Computed values

Formula  Symmetry  Case  Theory  Remark  Result  measured
rhombohedral VMn3O8  R-3m  -  PBE+D3(BJ)  -  lattice parameter a 5.777 Å; unit cell dimension c 13.63 Å; volumetric mass density 4.347 g/cc; average nearest-neighbor distance ⟨dNN⟩ 1.920 Å; minimum first-shell distance around V 1.928 Å; d_max from V to its first coordination shell 1.928 Å  -
beta-tin nitride  -  -  PBE+D3  -  incompressibility 103 GPa  Sn3N4 (γ, spinel, Fd-3m): bulk modulus = 149 GPa (equation of state)
HfSSe  P3m1  +6.75% shear strain between [1-100] and [0001]  HSE  -  theoretical direct gap Eg,dir 2.348 eV  -
cubic Be2MnCo  Fm-3m  -  r2SCAN+rVV10  doubtful: it includes the strain energy of another functional's geometry  ΔEf -0.23 eV per atom  -
monoclinic Li5VSi2O8  C2  -  PBE+U  -  ΔEf -2.76 eV per atom  -
WSSe  -  sheet, +1% biaxial strain in its plane  GGA-PBEsol  without LO-TO splitting  highest-frequency Γ mode without LO–TO splitting 415 cm⁻¹  -
orthorhombic InNbO4 (indium niobate)  Cmmm  +3.6% isotropic strain within the (010) plane  GW (G₀W₀@PBEsol)  -  theoretical VBM–CBM gap 3.08 eV  -
monoclinic Y2ZrO5  C2/c  -  MACE-MPA-0+D3(BJ) (machine-learned potential)  -  incompressibility 142 GPa  -